r2SCAN run on tetragonal Al4Cu3Fe [P4/mmm] finished: mean Bader charge (Fe) = -2.33 e, mean Bader charge (Cu) = -1.37 e, mean Bader charge (Al) = 1.61 e